Relaxed structures from a DFT study of Y on Ga's site in GaAlSb2 (P-4m2)

They can include metastable forms and reference structures, such as a clean host or a free molecule. Learned potentials proposed many of the starting structures, and made any amorphous part.

A periodic cell (Al12Ga11Sb24Y), relaxed in r2SCAN+rVV10 with forces of up to 0.25 eV/Å left:
48
Lattice="-4.3383 -8.6766 -6.1288 4.3383 -8.6766 6.1288 -8.6766 4.3383 6.1288" pbc="T T T"
Al -6.331 -6.474 -3.109
Al -2.27 -6.41 -3.125
Al -2.154 -10.809 -3.018
Sb -2.197 -8.581 -1.563
Sb -2.157 -12.983 -1.515
Sb -6.507 -8.625 -1.527
Sb -6.461 -4.319 -1.535
Sb -2.178 -4.25 -1.508
Ga -4.326 -12.974 -0.004
Ga -8.634 -8.603 0.047
Ga -4.336 -8.645 -0.006
Ga -8.598 -4.303 0.014
Ga -4.344 -4.282 0.042
Ga -0.02 -13.186 0.067
Ga -0.021 -4.454 0.198
Sb 0.043 -15.456 1.362
Sb -0.117 -10.907 1.428
Sb -4.338 -10.802 1.511
Sb -4.342 -6.48 1.527
Sb -0.03 -6.642 1.57
Sb -8.661 -6.445 1.567
Sb -8.689 -2.143 1.572
Sb -4.351 -2.126 1.568
Sb -0.032 -2.194 1.69
Al 1.965 -10.726 2.981
Al -6.469 -10.762 3.076
Al -2.198 -10.815 3.089
Al -6.489 -6.453 3.104
Al -2.21 -6.49 3.105
Al 2.148 -6.455 3.064
Al -6.527 -2.096 3.099
Al -2.219 -2.18 3.162
Sb -6.419 -12.901 4.628
Sb -2.211 -8.653 4.633
Sb 2.128 -8.583 4.611
Sb -6.494 -4.276 4.636
Sb -6.49 0.087 4.647
Sb -6.524 -8.614 4.655
Sb -2.203 -4.348 4.672
Y -8.648 2.51 4.905
Ga -0.027 -8.684 6.11
Ga -8.715 -4.387 6.069
Ga -4.356 -8.669 6.182
Ga -4.354 -4.292 6.213
Sb 0.157 -6.501 7.588
Sb -4.337 -6.48 7.721
Sb -4.33 -2.106 7.691
Al -1.942 -6.38 9.114

A periodic cell (Al12Ga11Sb24Y, charge +2), relaxed in r2SCAN+rVV10 with forces of up to 0.26 eV/Å left:
48
Lattice="-4.3383 -8.6766 -6.1288 4.3383 -8.6766 6.1288 -8.6766 4.3383 6.1288" pbc="T T T"
Al -6.389 -6.535 -3.11
Sb -6.433 -4.332 -1.553
Sb -2.183 -13.004 -1.537
Sb -6.53 -8.649 -1.489
Sb -2.19 -8.611 -1.546
Sb -2.2 -4.262 -1.526
Ga -4.324 -12.969 -0.012
Ga -4.338 -8.635 -0.016
Ga -8.553 -4.313 0.005
Ga -4.337 -4.285 0.034
Ga -8.652 -8.612 0.076
Ga -0.043 -4.452 0.128
Sb 0.035 -15.36 1.395
Sb -0.092 -10.91 1.424
Sb -4.324 -10.794 1.496
Sb -4.349 -6.476 1.523
Sb -0.041 -6.619 1.568
Sb -8.66 -6.438 1.576
Sb -8.645 -2.139 1.565
Sb -4.354 -2.123 1.573
Sb -0.056 -2.206 1.739
Al 1.981 -10.734 2.982
Al 2.143 -6.48 3.04
Al -10.88 -2.13 2.991
Al -6.447 -10.774 3.056
Al -2.185 -10.831 3.054
Al -10.821 -6.475 3.097
Al -2.22 -6.495 3.083
Al -6.486 -6.441 3.087
Al -6.511 -2.101 3.108
Al -2.247 -2.196 3.179
Sb -2.225 -8.665 4.624
Sb -6.487 -8.612 4.633
Sb -6.404 -12.857 4.692
Sb 2.081 -8.574 4.653
Sb -2.2 -4.381 4.69
Sb -6.483 -4.284 4.65
Sb -6.494 0.09 4.675
Y -8.648 2.587 4.94
Ga -8.683 -8.813 6.069
Ga -0.079 -8.683 6.117
Ga -8.7 -4.366 6.054
Ga -4.35 -8.652 6.183
Ga -4.345 -4.287 6.21
Sb 0.115 -6.485 7.604
Sb -4.324 -2.117 7.71
Sb -4.329 -6.471 7.753
Al -1.962 -6.382 9.149

A periodic cell (Al12Ga11Sb24Y, charge +2, atomic moments summing to 1 μB), relaxed in r2SCAN+rVV10 with forces of up to 0.21 eV/Å left:
48
Lattice="-4.3383 -8.6766 -6.1288 4.3383 -8.6766 6.1288 -8.6766 4.3383 6.1288" pbc="T T T"
Al -6.412 -6.543 -3.126
Sb -6.426 -4.364 -1.571
Sb -2.168 -12.981 -1.507
Sb -6.519 -8.664 -1.511
Sb -2.199 -8.618 -1.538
Sb -2.175 -4.284 -1.539
Ga -0.009 -13.119 0.015
Ga -4.337 -12.947 -0.011
Ga -8.651 -8.604 0.042
Ga -4.346 -8.634 -0.005
Ga -8.559 -4.324 -0.013
Ga -4.326 -4.304 0.017
Ga -0.02 -4.461 0.154
Sb 0.039 -15.37 1.388
Sb -0.111 -10.883 1.466
Sb -4.341 -10.799 1.523
Sb -4.345 -6.48 1.535
Sb -8.64 -2.163 1.539
Sb -4.351 -2.149 1.547
Sb -0.031 -6.623 1.584
Sb -8.655 -6.454 1.564
Sb -0.043 -2.215 1.708
Al 1.978 -10.73 3.006
Al -10.86 -2.142 2.986
Al -2.21 -10.828 3.093
Al -6.475 -10.74 3.078
Al -10.821 -6.474 3.091
Al -2.212 -6.494 3.098
Al -6.489 -6.436 3.096
Al 2.155 -6.444 3.061
Al -6.508 -2.104 3.091
Al -2.24 -2.198 3.15
Sb -2.226 -8.663 4.636
Sb -6.493 -4.274 4.647
Sb -6.496 0.082 4.647
Sb -6.403 -12.868 4.667
Sb -6.502 -8.598 4.659
Sb 2.108 -8.554 4.665
Sb -2.207 -4.363 4.682
Y -8.648 2.554 4.915
Ga -0.065 -8.691 6.117
Ga -8.703 -4.367 6.073
Ga -4.352 -8.65 6.194
Ga -4.354 -4.275 6.206
Sb 0.108 -6.489 7.575
Sb -4.339 -6.461 7.74
Sb -4.329 -2.103 7.701
Al -1.962 -6.378 9.133

A periodic cell (Al12Ga11Sb24Y, charge -2), relaxed in r2SCAN+rVV10 with forces of up to 0.24 eV/Å left:
48
Lattice="-4.3383 -8.6766 -6.1288 4.3383 -8.6766 6.1288 -8.6766 4.3383 6.1288" pbc="T T T"
Al -2.316 -6.471 -3.191
Al -6.335 -6.509 -3.109
Al -2.251 -10.768 -3.033
Sb -2.116 -12.972 -1.563
Sb -2.191 -4.35 -1.61
Sb -6.534 -8.628 -1.471
Sb -2.182 -8.572 -1.536
Sb -6.466 -4.339 -1.549
Ga -4.287 -12.969 -0.045
Ga -4.337 -8.647 0.013
Ga -8.656 -4.331 -0.048
Ga -4.299 -4.305 -0.005
Ga 0.005 -13.092 0.125
Ga -8.672 -8.61 0.061
Ga 0.013 -4.279 0.433
Sb -0.005 -15.471 1.279
Sb -0.124 -10.773 1.402
Sb -4.352 -10.816 1.523
Sb -4.353 -6.48 1.54
Sb -8.7 -2.185 1.542
Sb -0.016 -6.593 1.638
Sb -8.721 -6.445 1.572
Sb -4.311 -2.16 1.552
Sb -0.048 -1.437 1.72
Al 1.934 -10.788 3.006
Al -6.503 -2.153 3.046
Al -6.495 -10.839 3.097
Al -2.193 -10.812 3.086
Al -6.524 -6.494 3.089
Al -2.216 -6.526 3.125
Al 2.168 -6.537 3.136
Al -2.133 -2.124 3.129
Sb -6.53 -12.994 4.637
Sb -6.519 -8.65 4.636
Sb -6.49 -4.305 4.625
Sb -2.174 -4.33 4.614
Sb -6.433 0.008 4.561
Sb -2.197 -8.673 4.67
Sb 2.225 -8.675 4.668
Y -8.658 2.208 4.932
Ga 0.028 -8.694 6.119
Ga -8.706 -4.239 6.073
Ga -4.361 -8.665 6.202
Ga -4.322 -4.313 6.189
Sb 0.152 -6.481 7.575
Sb -4.338 -6.477 7.743
Sb -4.35 -2.133 7.693
Al -1.929 -6.454 9.118

A periodic cell (Al12Ga11Sb24Y, charge -1, atomic moments summing to 0.5 μB), relaxed in r2SCAN+rVV10 with forces of up to 0.10 eV/Å left:
48
Lattice="-4.3383 -8.6766 -6.1288 4.3383 -8.6766 6.1288 -8.6766 4.3383 6.1288" pbc="T T T"
Al -2.298 -6.435 -3.154
Al -6.331 -6.473 -3.106
Al -2.18 -10.787 -3.001
Sb -2.22 -4.29 -1.576
Sb -2.144 -12.986 -1.532
Sb -6.512 -8.611 -1.496
Sb -2.175 -8.568 -1.545
Sb -6.49 -4.327 -1.522
Ga -4.311 -12.974 -0.014
Ga -4.327 -8.644 0.006
Ga -8.667 -4.311 -0.018
Ga -4.337 -4.294 0.021
Ga -0.018 -13.148 0.084
Ga -8.646 -8.608 0.061
Ga -0.027 -4.339 0.294
Sb 0.015 -15.457 1.323
Sb -0.124 -10.845 1.406
Sb -4.348 -10.807 1.523
Sb -4.351 -6.479 1.54
Sb -0.016 -6.578 1.602
Sb -8.689 -6.441 1.57
Sb -8.703 -2.159 1.561
Sb -4.319 -2.142 1.56
Sb -0.008 -1.832 1.69
Al 1.941 -10.753 2.989
Al -6.486 -10.83 3.097
Al -2.195 -10.817 3.091
Al -6.509 -6.484 3.107
Al -2.208 -6.496 3.116
Al 2.163 -6.505 3.109
Al -6.512 -2.122 3.072
Al -2.16 -2.137 3.142
Sb -6.517 -12.971 4.65
Sb -6.53 -8.653 4.647
Sb 2.213 -8.639 4.643
Sb -6.491 -4.292 4.63
Sb -2.186 -4.322 4.641
Sb -6.446 0.053 4.6
Sb -2.2 -8.659 4.651
Y -8.659 2.307 4.878
Ga 0.025 -8.702 6.094
Ga -8.704 -4.298 6.083
Ga -4.361 -8.665 6.19
Ga -4.335 -4.304 6.197
Sb 0.164 -6.507 7.57
Sb -4.336 -6.479 7.728
Sb -4.34 -2.124 7.695
Al -1.923 -6.412 9.11

A periodic cell (Al12Ga11Sb24Y, charge +1, atomic moments summing to 0.5 μB), relaxed in r2SCAN+rVV10 with forces of up to 0.29 eV/Å left:
48
Lattice="-4.3383 -8.6766 -6.1288 4.3383 -8.6766 6.1288 -8.6766 4.3383 6.1288" pbc="T T T"
Al -6.379 -6.509 -3.101
Al -2.217 -6.445 -3.122
Al -2.144 -10.808 -3.022
Sb -2.178 -12.992 -1.53
Sb -6.518 -8.641 -1.504
Sb -2.192 -8.599 -1.546
Sb -6.443 -4.325 -1.545
Sb -2.189 -4.258 -1.513
Ga -0.017 -13.161 -0.013
Ga -4.327 -12.969 -0.006
Ga -4.338 -8.637 -0.005
Ga -8.577 -4.313 0.002
Ga -4.341 -4.284 0.044
Ga -8.646 -8.607 0.059
Ga -0.025 -4.455 0.168
Sb 0.038 -15.381 1.399
Sb -0.105 -10.913 1.433
Sb -4.331 -10.797 1.503
Sb -4.347 -6.478 1.528
Sb -0.038 -6.632 1.573
Sb -8.662 -6.443 1.567
Sb -8.662 -2.145 1.558
Sb -4.351 -2.124 1.57
Sb -0.04 -2.192 1.716
Al 1.976 -10.73 2.984
Al -6.46 -10.77 3.064
Al -2.196 -10.824 3.074
Al -2.217 -6.491 3.098
Al 2.148 -6.467 3.053
Al -6.492 -6.448 3.095
Al -6.52 -2.102 3.101
Al -2.232 -2.186 3.171
Sb -2.216 -8.659 4.626
Sb -6.504 -8.615 4.639
Sb 2.112 -8.576 4.636
Sb -6.491 -4.282 4.641
Sb -6.418 -12.882 4.659
Sb -2.199 -4.361 4.677
Sb -6.491 0.087 4.655
Y -8.646 2.534 4.913
Ga -0.051 -8.687 6.111
Ga -8.705 -4.38 6.067
Ga -4.352 -8.66 6.18
Ga -4.349 -4.286 6.206
Sb 0.13 -6.494 7.59
Sb -4.333 -6.472 7.729
Sb -4.328 -2.111 7.697
Al -1.954 -6.38 9.128

A periodic cell (Al12Ga11Sb24Y), relaxed in r2SCAN+rVV10 with forces of up to 0.12 eV/Å left:
48
Lattice="-4.3383 -8.6766 -6.1288 4.3383 -8.6766 6.1288 -8.6766 4.3383 6.1288" pbc="T T T"
Y -4.336 -8.65 -6.068
Al -6.551 -6.466 -3.01
Sb -2.144 -8.659 -1.562
Sb -2.173 -13.058 -1.516
Sb -6.486 -8.677 -1.531
Sb -6.491 -4.31 -1.481
Sb -2.141 -4.281 -1.48
Ga -8.656 -8.686 -0.006
Ga -4.298 -8.659 -0.034
Ga -8.635 -4.323 0.035
Ga -4.314 -4.337 0.018
Sb -4.31 -10.824 1.47
Sb -0.034 -10.832 1.464
Sb -8.676 -6.52 1.517
Sb -4.339 -6.514 1.516
Sb -0.027 -6.521 1.476
Sb -4.334 -2.166 1.523
Sb -8.682 -2.144 1.528
Sb 0.012 -14.933 1.713
Sb 0 -2.385 1.692
Al 2.119 -10.885 3
Al -6.469 -10.825 3.002
Al 2.128 -6.495 3.008
Al -2.173 -10.856 3.054
Al -10.807 -6.546 3.114
Al -6.509 -6.511 3.06
Al -2.174 -6.508 3.058
Al -6.504 -2.167 3.06
Al -2.208 -2.214 3.127
Al -10.797 -2.095 3.127
Sb 1.993 -8.697 4.45
Sb -6.32 -13.016 4.461
Sb -6.519 -8.688 4.582
Sb -2.214 -8.685 4.58
Sb -2.214 -4.378 4.642
Sb -6.507 -4.339 4.592
Sb -6.482 0.001 4.592
Ga -4.362 -8.675 6.112
Ga -0.054 -8.701 6.094
Ga -8.689 -8.647 6.096
Ga -8.675 -4.331 6.106
Ga -0.012 -4.34 6.12
Ga -8.645 -0.026 6.112
Ga -4.369 -4.367 6.158
Sb 0.021 -6.534 7.604
Sb -4.343 -2.177 7.646
Sb -4.348 -6.536 7.662
Al -2.13 -6.538 9.143

A periodic cell (Al12Ga11Sb24Y), relaxed in r2SCAN+rVV10 with forces of up to 0.18 eV/Å left:
48
Lattice="-4.3383 -8.6766 -6.1288 4.3383 -8.6766 6.1288 -8.6766 4.3383 6.1288" pbc="T T T"
Al -6.414 -6.298 -2.983
Sb -2.159 -13.07 -1.551
Sb -6.442 -8.657 -1.616
Sb -2.141 -8.705 -1.547
Sb -2.154 -4.299 -1.514
Sb -6.591 -4.212 -1.428
Ga -4.292 -13.021 0.007
Ga -4.308 -8.692 -0.015
Ga -8.872 -4.301 -0.036
Ga -4.332 -4.314 -0.01
Y -1.568 0.06 1.035
Sb -0.009 -10.832 1.435
Sb -0.008 -6.497 1.447
Sb -4.372 -10.858 1.522
Sb -8.642 -6.497 1.466
Sb -4.331 -6.502 1.486
Sb -8.655 -2.157 1.523
Sb -4.244 -2.125 1.491
Sb 0.125 -14.993 1.595
Sb 0.111 -2.294 1.559
Al -2.163 -10.845 3.006
Al -6.495 -6.512 3.031
Al -2.158 -6.499 3.015
Al -6.451 -2.138 3.026
Al -6.513 -10.966 3.136
Al -10.764 -6.562 3.077
Al -2.064 -2.323 3.128
Al -10.764 -2.137 3.139
Sb 2.087 -8.689 4.368
Sb -2.283 -8.675 4.537
Sb -6.51 -8.692 4.55
Sb -6.479 -4.327 4.551
Sb -6.474 0.022 4.554
Sb -2.176 -4.426 4.673
Sb -6.83 -13.02 4.785
Ga -0.099 -8.66 5.947
Ga -4.396 -8.665 6.135
Ga -8.677 -8.636 6.062
Ga -8.646 -4.318 6.083
Ga -8.649 -0.007 6.08
Ga -4.305 0.004 6.072
Ga -4.371 -4.343 6.151
Sb -4.289 -2.152 7.617
Sb -4.298 -6.51 7.655
Sb 0.059 -6.522 7.653
Al -6.533 -6.569 9.093
Al -6.516 -2.144 9.078
Al -2.138 -6.399 9.264

A periodic cell (Al12Ga11Sb24Y), relaxed in r2SCAN+rVV10 with forces of up to 0.33 eV/Å left:
48
Lattice="-4.3383 -8.6766 -6.1288 4.3383 -8.6766 6.1288 -8.6766 4.3383 6.1288" pbc="T T T"
Al -6.333 -6.461 -3.101
Al -2.272 -6.41 -3.122
Al -2.152 -10.81 -3.016
Sb -2.197 -8.582 -1.56
Sb -2.154 -12.982 -1.512
Sb -6.504 -8.618 -1.525
Sb -6.473 -4.31 -1.529
Sb -2.186 -4.253 -1.508
Ga -4.323 -12.971 -0.003
Ga -8.637 -8.608 0.042
Ga -4.336 -8.646 -0.001
Ga -8.614 -4.305 0.018
Ga -4.352 -4.282 0.045
Ga -0.013 -13.179 0.069
Ga -0.019 -4.457 0.212
Sb 0.038 -15.447 1.367
Sb -0.122 -10.902 1.431
Sb -4.343 -10.802 1.516
Sb -4.341 -6.481 1.528
Sb -0.028 -6.645 1.58
Sb -8.663 -6.453 1.564
Sb -8.692 -2.145 1.573
Sb -4.344 -2.123 1.565
Sb -0.022 -2.168 1.678
Al 1.961 -10.714 2.978
Al -6.476 -10.778 3.08
Al -2.203 -10.807 3.092
Al -6.491 -6.46 3.1
Al -2.211 -6.482 3.109
Al 2.155 -6.458 3.071
Al -6.523 -2.105 3.091
Al -2.206 -2.166 3.154
Sb -6.442 -12.915 4.641
Sb -6.523 -8.621 4.649
Sb -2.206 -8.646 4.636
Sb 2.153 -8.581 4.627
Sb -6.495 -4.283 4.631
Sb -6.49 0.077 4.64
Sb -2.195 -4.334 4.666
Y -8.654 2.459 4.879
Ga -0.015 -8.68 6.109
Ga -8.714 -4.384 6.069
Ga -4.357 -8.673 6.18
Ga -4.35 -4.29 6.201
Sb 0.159 -6.496 7.59
Sb -4.338 -6.48 7.709
Sb -4.332 -2.109 7.686
Al -1.943 -6.38 9.108

A periodic cell (Al24Ga23Sb48Y, charge +1, atomic moments summing to 0.5 μB), relaxed in r2SCAN+rVV10:
96
Lattice="8.6766 0 -12.2576 4.3383 13.0149 -6.1288 8.6766 4.3383 12.2576" pbc="T T T"
Al 10.816 10.791 -15.265
Sb 10.864 8.608 -13.775
Sb 10.863 13.011 -13.795
Sb 15.182 12.982 -13.807
Ga 13.035 8.647 -12.256
Ga 13.027 12.997 -12.271
Sb 8.683 1.979 -10.889
Sb 8.795 10.785 -10.85
Sb 13.055 10.831 -10.752
Sb 17.26 15.146 -10.83
Sb 8.666 6.444 -10.746
Sb 13.031 6.487 -10.732
Al 10.817 2.088 -9.289
Al 6.716 10.911 -9.287
Al 6.511 6.504 -9.197
Al 10.846 6.469 -9.225
Al 10.894 10.816 -9.214
Al 15.211 10.816 -9.2
Al 15.162 15.159 -9.193
Sb 6.554 4.298 -7.716
Sb 10.832 4.28 -7.725
Sb 10.843 8.649 -7.685
Sb 15.189 8.652 -7.661
Sb 10.918 12.989 -7.68
Sb 15.217 12.991 -7.664
Sb 6.511 8.711 -7.644
Sb 6.624 13.09 -7.64
Ga 8.7 4.314 -6.164
Ga 13.003 4.319 -6.199
Ga 13.007 8.658 -6.159
Ga 8.705 8.68 -6.129
Ga 8.784 12.999 -6.142
Ga 13.06 12.989 -6.139
Ga 17.36 13.016 -6.119
Ga 4.347 8.548 -5.952
Sb 12.99 6.486 -4.657
Sb 4.366 2.147 -4.637
Sb 8.681 2.159 -4.628
Sb 4.369 6.347 -4.592
Sb 8.685 6.492 -4.64
Sb 8.703 10.845 -4.603
Sb 13.025 10.824 -4.622
Sb 17.364 10.845 -4.608
Sb 13.028 15.157 -4.613
Sb 17.362 15.182 -4.601
Sb 4.346 10.821 -4.44
Al 6.524 2.144 -3.083
Al 2.206 2.176 -3.101
Al 2.176 6.46 -3.072
Al 6.548 6.463 -3.061
Al 10.847 6.486 -3.087
Al 15.152 6.502 -3.119
Al 10.874 10.817 -3.063
Al 15.185 10.828 -3.073
Al 10.862 15.157 -3.075
Al 15.188 15.168 -3.069
Al 6.561 10.771 -3.025
Sb 2.169 4.318 -1.517
Sb 6.511 4.3 -1.527
Sb 10.808 4.322 -1.544
Sb 15.109 4.419 -1.502
Sb 6.543 8.618 -1.497
Sb 10.855 8.649 -1.529
Sb 15.188 8.658 -1.545
Sb 10.867 12.999 -1.521
Sb 15.173 13.003 -1.526
Ga 4.345 4.324 -0.011
Ga 8.666 4.306 -0.003
Ga 12.949 4.322 -0.008
Ga 8.708 8.623 0.015
Ga 13.027 8.647 -0.022
Ga 17.347 8.568 0.002
Ga 8.675 12.943 -0.047
Ga 17.359 12.905 -0.046
Ga 13.022 12.997 0.023
Ga 17.371 17.346 -0.036
Sb 4.363 2.156 1.509
Sb 8.691 6.467 1.533
Sb 13.019 6.496 1.516
Sb 8.703 10.819 1.523
Sb 13.032 10.824 1.518
Sb 13.034 15.199 1.575
Al 15.243 6.447 2.974
Al 10.678 15.252 2.976
Al 6.522 6.476 3.065
Al 10.856 6.492 3.062
Al 10.876 10.849 3.059
Sb 6.531 4.305 4.603
Sb 10.85 4.323 4.605
Sb 10.841 8.673 4.593
Sb 10.869 13.054 4.61
Y 13.044 15.577 4.939
Ga 13.051 8.585 6.039
Ga 8.691 4.345 6.135
Ga 8.675 8.672 6.127
Sb 8.684 6.509 7.655

A periodic cell (Al24Ga23Sb48Y), relaxed in r2SCAN+rVV10:
96
Lattice="8.6766 0 -12.2576 4.3383 13.0149 -6.1288 8.6766 4.3383 12.2576" pbc="T T T"
Al 10.841 6.507 -15.318
Al 10.82 10.806 -15.278
Sb 10.829 8.649 -13.751
Sb 10.854 13.016 -13.791
Sb 15.168 13.008 -13.805
Ga 8.676 4.438 -12.257
Ga 13.017 13.013 -12.259
Ga 13.017 8.675 -12.249
Sb 8.7 10.846 -10.767
Sb 17.329 15.154 -10.773
Sb 13.018 6.508 -10.725
Sb 8.674 6.563 -10.713
Sb 13.023 10.847 -10.733
Sb 8.685 2.415 -10.579
Al 6.504 6.517 -9.188
Al 10.851 6.516 -9.185
Al 6.545 10.828 -9.234
Al 10.849 10.863 -9.203
Al 15.193 10.851 -9.193
Al 6.483 2.214 -9.145
Al 10.881 2.22 -9.136
Sb 6.73 13.02 -7.781
Sb 6.516 8.685 -7.652
Sb 10.835 8.698 -7.67
Sb 15.188 8.684 -7.653
Sb 15.211 13.019 -7.652
Sb 6.492 4.374 -7.622
Sb 10.881 4.376 -7.603
Sb 10.913 13.022 -7.649
Ga 13 8.711 -6.161
Ga 4.351 0.003 -6.137
Ga 4.335 4.335 -6.125
Ga 8.681 4.343 -6.122
Ga 13.041 4.363 -6.09
Ga 4.346 8.589 -6.139
Ga 8.683 8.676 -6.127
Ga 8.768 13.02 -6.116
Ga 13.059 13.023 -6.12
Ga 17.37 13.009 -6.127
Sb 4.364 2.178 -4.634
Sb 8.681 2.168 -4.609
Sb 4.333 6.464 -4.591
Sb 8.675 6.511 -4.599
Sb 12.998 6.565 -4.626
Sb 8.684 10.842 -4.601
Sb 17.353 10.843 -4.604
Sb 13.02 10.852 -4.606
Sb 13.017 15.19 -4.599
Sb 17.354 15.178 -4.606
Sb 4.342 10.611 -4.461
Al 2.206 2.195 -3.106
Al 6.513 2.171 -3.067
Al 10.848 2.17 -3.066
Al 6.507 6.51 -3.057
Al 10.845 6.517 -3.059
Al 15.155 6.548 -3.103
Al 10.853 10.844 -3.062
Al 15.184 10.846 -3.063
Al 15.187 15.186 -3.062
Al 6.538 10.796 -3.022
Sb 14.947 4.336 -1.682
Sb 2.163 4.338 -1.523
Sb 6.479 4.337 -1.526
Sb 10.779 4.341 -1.525
Sb 6.54 8.649 -1.476
Sb 10.848 8.678 -1.513
Sb 15.186 8.683 -1.516
Sb 10.847 13.015 -1.525
Sb 15.182 13.017 -1.525
Ga 4.324 4.343 0.006
Ga 8.63 4.338 0.004
Ga 12.925 4.336 0.002
Y 17.337 4.348 0.012
Ga 8.698 8.657 0.037
Ga 13.017 8.678 0.006
Ga 8.656 12.995 -0.033
Ga 13.016 13.013 -0.001
Ga 17.348 13.023 0.001
Sb 4.342 2.178 1.532
Sb 8.685 6.491 1.546
Sb 13.019 6.508 1.525
Sb 8.681 10.847 1.522
Sb 13.015 10.847 1.527
Sb 13.02 15.182 1.524
Al 10.811 15.148 3.011
Al 6.511 2.175 3.073
Al 6.51 6.509 3.075
Al 10.856 6.501 3.075
Al 10.845 10.846 3.065
Sb 6.514 4.343 4.618
Sb 10.856 4.336 4.612
Sb 10.847 8.675 4.604
Sb 10.854 13.014 4.603
Ga 8.687 4.337 6.132
Ga 8.681 8.674 6.129
Sb 8.679 6.506 7.655

A periodic cell (Al12Ga11Sb24Y), relaxed in r2SCAN+rVV10 with forces of up to 0.14 eV/Å left:
48
Lattice="-4.3383 -8.6766 -6.1288 4.3383 -8.6766 6.1288 -8.6766 4.3383 6.1288" pbc="T T T"
Al -2.213 -10.911 -3.02
Al -6.617 -6.452 -2.969
Al -2.202 -6.389 -3.02
Sb -2.16 -8.645 -1.594
Sb -2.14 -13.048 -1.483
Sb -6.521 -8.672 -1.517
Sb -6.505 -4.289 -1.466
Sb -2.15 -4.292 -1.442
Ga -4.306 -8.637 -0.059
Ga -8.703 -4.311 -0.041
Ga -4.332 -4.339 0.048
Y -12.404 -4.329 0.401
Sb -4.267 -10.793 1.44
Sb -8.755 -6.502 1.488
Sb -4.346 -6.521 1.529
Sb -4.38 -2.158 1.529
Sb -8.763 -2.145 1.492
Sb 0.046 -10.779 1.553
Sb 0.037 -6.582 1.562
Sb -0.099 -14.862 1.725
Sb -0.121 -2.467 1.72
Al -6.45 -10.754 2.919
Al -6.554 -6.497 3.029
Al -6.572 -2.174 3.035
Al -2.153 -10.838 3.056
Al 2.208 -10.805 3.137
Al 2.215 -6.576 3.138
Al -2.167 -6.521 3.069
Al -2.296 -2.227 3.175
Sb -6.282 -13.01 4.232
Sb -6.506 -8.669 4.564
Sb -2.103 -8.687 4.601
Sb -6.525 -4.339 4.574
Sb -6.53 -0.008 4.579
Sb 2.41 -8.696 4.733
Sb -2.217 -4.394 4.667
Ga -4.316 -8.677 6.074
Ga 0.129 -8.711 6.072
Ga -8.645 -8.565 6.137
Ga -8.681 -4.337 6.111
Ga 0 -4.34 6.133
Ga -4.369 -0.011 6.112
Ga -4.385 -4.372 6.156
Ga -8.65 -0.11 6.16
Sb -4.377 -6.551 7.636
Sb 0.03 -6.555 7.586
Sb -4.356 -2.172 7.632
Al -2.146 -6.598 9.064

A periodic cell (Al12Ga11Sb24Y, charge +1, net moment 1 μB), relaxed in HSE06:
48
Lattice="-4.3383 -8.6766 -6.1288 4.3383 -8.6766 6.1288 -8.6766 4.3383 6.1288" pbc="T T T"
Al -6.42 -6.526 -3.083
Al -2.145 -10.823 -3.028
Sb -2.191 -8.622 -1.551
Sb -2.18 -13.007 -1.54
Sb -6.518 -8.655 -1.504
Sb -6.447 -4.337 -1.545
Sb -2.168 -4.247 -1.515
Ga -4.336 -12.966 -0.01
Ga -4.335 -8.636 0.001
Ga -8.588 -4.317 0.007
Ga -4.333 -4.29 0.04
Ga -8.662 -8.615 0.054
Ga -0.025 -4.437 0.18
Sb -0.102 -10.911 1.437
Sb 0.041 -15.308 1.46
Sb -4.332 -10.802 1.504
Sb -4.342 -6.476 1.531
Sb -0.033 -6.624 1.575
Sb -8.662 -6.453 1.563
Sb -8.655 -2.142 1.551
Sb -4.346 -2.129 1.569
Sb -0.037 -2.162 1.709
Al 1.984 -10.742 2.985
Al -10.851 -2.12 3.033
Al -6.466 -10.777 3.055
Al -2.199 -10.836 3.077
Al -2.213 -6.495 3.103
Al 2.153 -6.48 3.051
Al -6.491 -6.445 3.092
Al -6.517 -2.099 3.103
Al -2.225 -2.19 3.165
Sb -6.417 -12.879 4.648
Sb -2.213 -8.668 4.619
Sb -6.498 -8.622 4.616
Sb 2.106 -8.588 4.622
Sb -6.488 -4.28 4.633
Sb -6.513 0.1 4.645
Sb -2.208 -4.359 4.668
Y -8.642 2.59 4.946
Ga -8.688 -8.803 6.084
Ga -0.047 -8.695 6.112
Ga -8.7 -4.373 6.071
Ga -4.354 -8.658 6.175
Ga -4.353 -4.298 6.211
Sb 0.118 -6.496 7.582
Sb -4.336 -6.479 7.74
Sb -4.333 -2.116 7.691
Al -1.964 -6.377 9.131

A periodic cell (Al12Ga11Sb24Y), relaxed in HSE06:
48
Lattice="-4.3383 -8.6766 -6.1288 4.3383 -8.6766 6.1288 -8.6766 4.3383 6.1288" pbc="T T T"
Y -4.338 -8.655 -6.074
Al -6.546 -6.464 -3.009
Sb -2.151 -8.663 -1.56
Sb -2.171 -13.058 -1.518
Sb -6.493 -8.677 -1.537
Sb -6.492 -4.307 -1.488
Sb -2.141 -4.285 -1.488
Ga -8.66 -8.685 -0.003
Ga -4.308 -8.657 -0.031
Ga -8.633 -4.322 0.032
Ga -4.315 -4.335 0.016
Sb -4.31 -10.825 1.472
Sb -0.029 -10.831 1.473
Sb -8.675 -6.517 1.523
Sb -4.337 -6.51 1.518
Sb -0.026 -6.52 1.481
Sb -4.333 -2.166 1.527
Sb -8.681 -2.147 1.534
Sb 0.014 -14.929 1.724
Sb 0.005 -2.394 1.709
Al 2.122 -10.884 3.001
Al -6.465 -10.822 3
Al -2.172 -10.853 3.052
Al -10.804 -6.548 3.118
Al -6.506 -6.513 3.059
Al -2.174 -6.51 3.058
Al -6.503 -2.167 3.061
Al -2.207 -2.215 3.126
Al -10.796 -2.1 3.13
Sb -6.302 -13.015 4.441
Sb 1.976 -8.692 4.43
Sb -6.522 -8.688 4.581
Sb -2.216 -8.685 4.578
Sb -2.213 -4.377 4.636
Sb -6.509 -4.342 4.586
Sb -6.486 0.002 4.588
Ga -4.365 -8.677 6.115
Ga -0.058 -8.699 6.095
Ga -8.69 -8.644 6.104
Ga -8.677 -4.333 6.109
Ga -0.013 -4.343 6.122
Ga -8.649 -0.025 6.117
Ga -4.369 -4.365 6.155
Sb 0.027 -6.535 7.611
Sb -4.34 -2.177 7.647
Sb -4.347 -6.534 7.661
Al -2.128 -6.539 9.139
Al -6.547 -2.152 9.132
